Formula; Case; Functional; Remark; Distance from the added H to the nearest O (after relaxation) [Å]; Distance from the added H to the nearest Hf (after relaxation) [Å]
a shorted capacitor of polar (Pca21) Hf0.5Zr0.5O2 (001) between W(110) electrodes; 8 cation planes thick, ordered alloy, bcc W strained to fit the film, abrupt single-domain model, polarization counted from cubic fluorite, polarized from bottom to top, with one added H atom between cation planes 5 and 6 from the bottom, one per 79 Å², neutral cell; r2SCAN+rVV10; not checked against measurements; 0.97; 2.42